With hybrid DFT (HSE06), we obtain for AgGeO(AsO₄) in C2/c a theoretical smallest direct gap of 2.50 eV and a theoretical SOC-corrected band gap of 2.30 eV. With hybrid DFT (HSE06), we obtain for K₂MnFeCl₆ in I4/m a theoretical smallest direct gap of 3.72 eV.